Calculated properties

Compound  Symmetry  System  Functional  Remark  Isotropic part of the zinc-67 hyperfine coupling [MHz]  Zn-67 anisotropic HFCC A_dip (A∥ = A_iso + 2A_dip) [MHz]
B4 zinc oxide  -  N_O-S_O associate, charge +2, spin 1/2, about C1 symmetry, nucleus: Zn with 2 O at 1.85 to 1.86 Å, 1 N at 2.07 Å and 1 S at 2.38 Å, 2.07 Å from the atom with the most spin  HSE06  the isotropic part lacks core polarization  -8.66  5.60
diamond cubic silicon  -  Zn_Si-Li_i associate, charge 0, spin 1/2, about C1 symmetry, nucleus: Zn with 4 Si at 2.31 to 2.50 Å and 1 Li at 2.38 Å, part of the defect, 2.5 Å from the atom with the most spin  HSE06  probably depends on the cell's size; the isotropic part lacks core polarization  -11.8  7.55
InGaZnO4 (IGZO)  #10  W_In-Vac_Zn associate, Ga and Zn ordered in rows, charge 0, spin 1/2, on the In site with 6 O at a mean 2.19 Å, about C1 symmetry, nucleus: Zn with 5 O at 1.96 to 2.18 Å, 3.19 Å from the atom with the most spin  r2SCAN on HSE06 geometries  sensitive to the k-mesh; rough, as it's sensitive to the k-mesh; the isotropic part lacks core polarization  29.3  0.24
alpha-Al2O3  R-3c  Zn on Al's site next to a vacancy of O, charge 0, spin 1/2, about C1 symmetry, nucleus: Zn with 4 O at 1.96 to 2.17 Å, part of the defect and with the most spin  r2SCAN on HSE06 geometries  the isotropic part lacks core polarization  224  11.7
monoclinic gallium oxide  -  Zn_Ga-Li_i associate, charge +2, spin 1, on the Ga site with 4 O at a mean 1.84 Å, about Cs symmetry, nucleus: Zn with 4 O at 1.80 to 2.08 Å, 1 Ga at 2.50 Å and 1 Li at 2.50 Å, part of the defect, 2.99 Å from the atom with the most spin  DD-PBE0 on HSE06 geometries  the isotropic part lacks core polarization  0.18  0.08